Simulation summary

Task: estimate the r2SCAN on r2SCAN+rVV10 geometries result for a surface Ta atom (bonded to H and 5 N; 0.7 Å below the adsorbate-free surface's top heavy atom; one of 2 alike) beside intact adsorbed SiH2(NHtBu)2 on clean (100) facet of the cubic polymorph of TaN (distorted structure) (coverage 0.65 × 10¹⁴ cm⁻²) (remark: the thin slab distorts; the surface is metastable, as it has a lower form).
Answer: atoms-in-molecules (AIM) charge on Ta in the ground state 1.70 e, Ta Bader charge (core-hole state, incl. hole charge) 1.20 e and max–min spread in initial-state Ta 4f7/2 chemical shifts among like atoms 0.21 eV

Q: What does r2SCAN on r2SCAN+rVV10 geometries give for a surface Ta atom (bonded to 5 O, and to Cl of the adsorbate; 1.9 Å below the adsorbate-free surface's top heavy atom) beside intact adsorbed HfCl4 on amorphous Ta2O5 with 4.7 OH per nm² (coverage 0.79 per nm²) (remark: one small patch, and a learned potential made the glass; the surface is metastable, as it has a lower form)?
A: The atoms-in-molecules (AIM) charge on Ta in the ground state is 2.90 e and the Ta Bader charge (core-hole state, incl. hole charge) is 2.77 e.